First-principles data

With r2SCAN+rVV10, we obtain for the reaction O-GaEt2* + H2O2 → O-GaEt(OOH)* + C2H6 (co-reactant's ligand exchange; following O-H* + GaEt3 → O-GaEt2* + C2H6; the grafted Ga is bonded to one O and one OH of the surface) on low-cristobalite SiO2(101) carrying 4.9 single (Q³) SiOH groups per 100 Å² (lateral cell size 1.63 nm²) (remark: includes a rearrangement of the surface) a change in zero-point energy upon adsorption, before any reaction of 0.04 eV.
Calculations on MoO2Cl2 on Si-terminated Mo3Si(110) with 8.9 preadsorbed Si atoms per nm² (lateral cell area: 1.35 nm²) with rev-vdW-DF2 (remark: an adsorbed state may be short-lived) yield an adsorbate net charge from Bader charge analysis of -2.48 e, an adsorption-induced work function shift Δφ of 0.40 eV and a highest harmonic wavenumber of the adsorbate of 649 cm-1.
Calculations on the metathesis reaction WBr5 + BCl3 → WBr4Cl + BBrCl2 in the gas phase with PW6B95-D3(BJ)//ωB97X-D3(BJ) (remark: not checked against measurements; strong spin-orbit coupling is left out) yield a H(TS) − H(separated reactants) at 298 K, doublet path, step 1 of 2 of 1.1 kJ/mol.
With PBEsol ΔSCF on r2SCAN+rVV10 geometries, we obtain for an O atom (bonded to C, and to Hf of the surface) of intact adsorbed acetic acid on fluorinated monoclinic HfO2(001), with 7.6 bridging F per nm² (coverage 0.95 per nm²) (remark: not checked against measurements; one of several forms of this termination; the surface is metastable, as it has a lower form) an O 1s BE shift (reference: O attached to C in AcOH vapor) of 0.15 eV.
With HSE06 hybrid DFT, we obtain for the H–Zn complex (H_{i}–Zn_{Al}) in alpha-aluminum(III) oxide (charge -1, spin 1/2, about C3 symmetry, nucleus: Al with 6 O at 1.86 to 1.98 Å, 2.79 Å from the atom with the most spin, mean of 6 alike) (remark: this charge is never the stable one) a ²⁷Al CQ of -3.90 MHz, a quadrupolar asymmetry parameter ηQ of 0.50 and a Voronoi spin population of the atom of -0.001 electrons.
With LAK on r2SCAN geometries, we obtain for W_Ga-doped α-Ga2O3 (R-3c) at 6.25% Ga-site occupancy (2.6×10^21 cm^-3) (periodic dopants in charge state q = 0, undoped lattice parameters from r2SCAN, w/o SOC) (remark: not checked against measurements) a ΔEV on doping (host-core aligned) of -0.084 eV, an unfolded spectral weight of the valence band maximum of 94 %, a projection of the VBM state onto W of 0.3 %, a VBM exchange splitting ΔEex (minority − majority) of 0.025 eV, an energy shift of the bottom of the conduction band on doping, with the cores of the host atoms lined up of 0.173 eV and a Bloch spectral weight of the CB edge of 94 %.
Calculations on the V_Mo–S complex in moly disilicide (space group I4/mmm) (sulfur absorbed from gaseous S2 at a site bordered by 5 Si, counting the cost of creating the vacancy by moving one Mo to its elemental phase) with r2SCAN+rVV10 on rescaled r2SCAN geometries (remark: not checked against measurements; vacancy energies converge slowly with the cell's size in this crystal) yield a solution energy E_sol excluding zero-point energy of 4.97 eV and a heat of solution with the ZPE correction calculated in r2SCAN of 5.00 eV.
Calculations on a surface Al atom (bonded to 3 N, and to C of the adsorbate; 1.7 Å below the adsorbate-free surface's top heavy atom; Al-N 1.90 to 1.91 Å, Al-adsorbate C 2.08 Å) beside intact adsorbed GaMe3 on AlN(0001) with 3/4 ML of F (1 ML = one per top-layer Al atom) (surface coverage 1.00 nm⁻²) with r2SCAN ΔSCF on r2SCAN+rVV10 geometries (remark: its lab check passed, but had no case like this; the slab has an unscreened polarization field; the slab's own field lowers the top's lines by roughly 0.55 eV against the substrate's; its calibration, in a metal, may not carry over; at best metastable, as a reacted form is lower; a bond of the surface opens) yield a binding energy Eb of the aluminum 2p3/2 level with respect to the vacuum level of the surface without adsorbates (calibrated to one measured line) of 79.90 eV.
With transition-state theory on rev-vdW-DF2//r2SCAN+rVV10, we obtain for the reaction Mg(C5H5)2(g) → MgC5H5* + C5H5* (dissociative adsorption; MgC5H5 goes to the Ga atom and C5H5 to the As atom) at two top atoms that face each other across a trough (bare Ga and bare As) on adsorbate-free GaAs(110) (lateral cell area of 1.35 nm²) (remark: r2SCAN+rVV10 missed its lab check on barriers; a lower path may exist) a log10 of the rate constant in s⁻¹ from an intermediate at 400 °C of -2.0, a log10 of the rate constant in s⁻¹ from an intermediate at 550 °C of 0.8 and a log10 of the rate constant in s⁻¹ from an intermediate at 700 °C of 2.8.
Calculations on substitutional Sb on the Y site (Sb_{Y}) in bixbyite yttrium sesquioxide (on Y bonded to 6 O at 2.28 Å on average, magnetization 1 μB per cell at charge +1 and 0 μB per cell at charge 0) with HSE06 hybrid DFT (remark: one charge is never the lowest (negative U); such values missed their lab check) yield a reorganisation energy λ for q = +1, starting at the q = 0 equilibrium geometry of 1.36 eV, a Huang–Rhys factor for lattice relaxation after the charge-state change 0 → +1, evaluated in charge state +1 of 35, an effective phonon frequency ħΩ for charge state +1 in the +1/0 configuration coordinate diagram of 34 meV, a reorganisation energy λ for q = 0, starting at the q = +1 equilibrium geometry of 1.43 eV, a Huang–Rhys factor for lattice relaxation after the charge-state change +1 → 0, evaluated in charge state 0 of 38 and an effective phonon frequency ħΩ for charge state 0 in the +1/0 configuration coordinate diagram of 33 meV.
With harmonic transition-state theory on optB88-vdW//rev-vdW-DF2, we obtain for the reaction Ta(Cp)* → Ta* + (Cp)* on Si-terminated TaSi2(10-12) precovered with 15.7 Si per nm² (1.53 nm² cell) (remark: the same calculation in rev-vdW-DF2 missed its lab check on clean surfaces' barriers; the surface itself rearranges; the layer has a lower arrangement that the search missed; the layer is metastable; DFT didn't follow the whole path) a 200 °C forward rate constant, log10(k/s⁻¹) of -19.5, a 300 °C forward rate constant, log10(k/s⁻¹) of -13.8 and a 400 °C forward rate constant, log10(k/s⁻¹) of -9.7.
With r2SCAN-D4/SMD//B3LYP-D4, we obtain for the aqueous cleavage of the Si-Ge bond of Si(GeH3)(OH)2-GeH3 (a cluster model of SiGe) by HF (4 further explicit waters, etchant at 1 mol/L, associative path) (remark: this method missed its lab check; the change with temperature is unreliable; ωB97M-V's barriers for Ge and SiGe are far above those from measured etch rates) a log10 of the reaction rate per bond in 1/s from the Eyring equation at 80 °C with 1 M etchant of 4.4.